formula, symmetry, theory, result
C₁₄H₁₃NO₃S, No. 2, r²SCAN+rVV10, average Bader volume of C 10.3 Å3; average Bader volume of H 5.9 Å3; average Bader volume of O 17.2 Å3; average Bader volume of N 13.5 Å3; average Bader volume of S 5.6 Å3
Ti3Nb2Al3, Immm, r²SCAN, average Bader volume of Ti 12.8 Å3; average Bader volume of Nb 19.5 Å3; average Bader volume of Al 18.8 Å3
As₂Se₂S, No. 166, r²SCAN+rVV10, average Bader volume of As 16.6 Å3; average Bader volume of Se 28.3 Å3; average Bader volume of S 20.8 Å3
C₁₃H₁₁N₃O₂, No. 2, r²SCAN+rVV10, average Bader volume of C 9.1 Å3; average Bader volume of H 5.7 Å3; average Bader volume of O 15.0 Å3; average Bader volume of N 17.8 Å3